Crystal  Symmetry  Method  Remark  m$_e$* [m_0]
TlLaCu$_2$Cl$_6$  R$\bar{3}$  GGA-PBEsol  doubtful  6.51